DFT results

crystal	space group	method	calculated band gap [eV]
CsTl4I5	Cmmm	HSE06	2.70
CsSbF6	R-3m	PBE0	8.68
RbNbF6	Fm-3m	HSE06	7.77
Li4TiS4	I-42m	r²SCAN+rVV10	2.70